crystal & system & theory & remark & ²⁷Al quadrupolar coupling constant [MHz] & N↑ − N↓ in the atom's Voronoi cell [electrons] \\
\hline
2H-aluminium nitride & Co(Al), charge 0, spin 2, about Cs symmetry, nucleus: Al with 4 N at 1.88 to 1.90 Å, 3.13 Å from the atom with the most spin, mean of 2 alike & r2SCAN on HSE06 geometries & - & 1.55 & 0.008 \\
theta-aluminum(III) oxide & V(O)–H(i) pair, charge 0, spin 1/2, on the O site with 3 Al at a mean 1.79 Å, about Cs symmetry, nucleus: Al with 6 O at 1.85 to 2.00 Å, 3.25 Å from the atom with the most spin, mean of 2 alike & r2SCAN on HSE06 geometries & this charge is never the stable one & 2.72 & 0.005 \\